Simulation summary

Task: estimate the one-shot HSE06 on r2SCAN+rVV10 orbitals and geometries result for an unsupported (110) nanosheet comprising 6 cationic layers of t-Hf0.5Zr0.5O2 (P42/nmc) (indices based on a 3.6 × 3.6 × 5.2 Å unit cell, alternating Hf/Zr layers, 2 NH substituted for O per 26 Å² on each side) (remark: not checked against measurements; it may have no barrier to the lower form; sensitive to the arrangement of H; only metastable).
Answer: ΔIP vs. bare film (bulk VBM reference, mean of both surfaces) -2.09 eV

Q: What does one-shot HSE06 on r2SCAN+rVV10 orbitals and geometries give for a free-standing (100) film of 6 cation layers cut from monoclinic (P21/c) ZrO2 (with 3 H2O taken up on each face per 28 Å² cell) (remark: not checked against measurements; some molecules are loosely bound and turn easily; sensitive to the arrangement of H)?
A: The ΔIP vs. bare film (bulk VBM reference, mean of both surfaces) is -1.23 eV.

Task: estimate the one-shot HSE06 on r2SCAN+rVV10 orbitals and geometries result for a free-standing (-111) film of 5 cation layers cut from monoclinic (P21/c) HfO2 (with 3 NH3 taken up on each face per 44 Å² cell) (remark: not checked against measurements; sensitive to the arrangement of H).
Answer: ΔIP vs. bare film (bulk VBM reference, mean of both surfaces) -2.81 eV